According to r2SCAN, In3TaO7 in C2221 (no spin) has a calculated energy band gap of 1.79 eV.
According to HSE06, tetragonal ZnBeO₂ in I4̄2d has a calculated energy band gap of 4.61 eV.
According to r2SCAN, triclinic AuHf₈Zr₇O₃₂ in P1 has a calculated energy band gap of 0.95 eV.
At the r2SCAN level, orthorhombic Nb₃₆RhSi₂₃ in Pmm2 shows a calculated energy band gap of 0.00 eV.
At the HSE06 level, hexagonal Al₂CO in P6₃mc shows a calculated energy band gap of 2.49 eV.
At the r2SCAN level, monoclinic U₃Ni₂Si₇ in Pm shows a calculated energy band gap of 0.00 eV.
According to r2SCAN+rVV10, monoclinic C₄H₁₀ONBr in P2₁/c has a calculated energy band gap of 5.38 eV.
According to HSE06, orthorhombic ScSF in Cmcm has a calculated energy band gap of 3.10 eV.